When ordered LuAl0.5Ga0.5O3 [R3] is calculated with GGA-PBEsol, the formation energy is -3.17 eV/atom.

We ran GLLB-SC on a neutral Te vacancy (next to 1 Cd and 3 Zn) in Cd2ZnSeTe2 [P3m1] (24-atom cell) and found that its calculated widest gap near the Fermi level is 1.625 eV and its calculated gap between filled and empty levels is 1.625 eV.